Calculated properties

At the DFT (r2SCAN) level, F3 Mo2 P3 (#65) (under 3 GPa) shows a longest Mo–X distance (X = first-shell neighbor) of 2.324 Å and a ΔV/V0 of -2.686 %.

At the DFT (PBE) level, Al1 Mo2 N4 W1 (#8) ((001) in-plane biaxial strain of +0.75%) shows a longest Mo–X distance (X = first-shell neighbor) of 2.123 Å and a strain along the (001) plane normal of -0.445 %.

At the DFT (PBE) level, TaWMo (Fmm2) (+1.5% uniaxial strain along [100]) shows a longest Mo–X distance (X = first-shell neighbor) of 2.806 Å and an average lateral strain of -0.423 %.

According to DFT (PBE), Mo1 Nb3 Ru5 Ti1 (#6) (+1% axial strain in the [100] direction) has a longest Mo–X distance (X = first-shell neighbor) of 2.673 Å and an average lateral strain of -0.338 %.

According to r2SCAN+D3(BJ), ordered MoSe0.5Te1.5 (#6) ((001) in-plane biaxial strain of +2%) has a longest Mo–X distance (X = first-shell neighbor) of 2.935 Å and a strain along the (001) plane normal of -2.344 %.

At the DFT (PBEsol) level, Cr1 Mo5 N6 (#12) ((001) in-plane biaxial strain of -2%) shows a longest Mo–X distance (X = first-shell neighbor) of 2.177 Å and a strain along the (001) plane normal of 1.125 %.

At the DFT (PBEsol) level, Cr1 Mo3 N4 (#10) ((001) in-plane biaxial strain of +2%) (remark: doubtful) shows a longest Mo–X distance (X = first-shell neighbor) of 2.201 Å and a strain along the (001) plane normal of -1.057 %.

According to DFT (PBEsol), Mo2 Nb1 W1 (#6) ((001) in-plane biaxial strain of -1%) has a longest Mo–X distance (X = first-shell neighbor) of 2.787 Å and a strain along the (001) plane normal of 1.052 %.

According to DFT (PBE), Mo1 N2 Ti3 (#44) ((001) in-plane biaxial strain of -2%) has a longest Mo–X distance (X = first-shell neighbor) of 2.079 Å and a strain along the (001) plane normal of 1.629 %.

At the DFT (PBEsol) level, TiMo2Si6 (C222) shows a longest Mo–X distance (X = first-shell neighbor) of 2.716 Å.

At the PBE+D3(BJ) level, ordered W0.5Mo0.5O2 (#8) (under 4 GPa) shows a longest Mo–X distance (X = first-shell neighbor) of 2.052 Å and a ΔV/V0 of -5.226 %.

At the DFT (PBEsol) level, Mo1 Ta6 (#12) (+2% axial strain in the [010] direction) shows a longest Mo–X distance (X = first-shell neighbor) of 2.789 Å and an average lateral strain of -0.690 %.

According to DFT (r2SCAN), ordered W0.4Mo0.6 (#12) (-1% axial strain in the [001] direction) has a longest Mo–X distance (X = first-shell neighbor) of 2.744 Å and an average lateral strain of 0.315 %.

At the DFT (PBEsol) level, Ga2 Hf1 Mo2 Sc1 (#38) (+3% axial strain in the [010] direction) shows a longest Mo–X distance (X = first-shell neighbor) of 3.082 Å and an average lateral strain of -0.849 %.

At the DFT (LDA) level, Hf3MoN4 (Pmn21) (+2.4% uniaxial strain along [001]) shows a longest Mo–X distance (X = first-shell neighbor) of 2.284 Å and an average lateral strain of -0.496 %.

According to PBE+D3(BJ), Mo1 Re1 S8 W2 (#8) ((100) in-plane biaxial strain of +2%) has a longest Mo–X distance (X = first-shell neighbor) of 2.423 Å and a strain along the (100) plane normal of -0.841 %.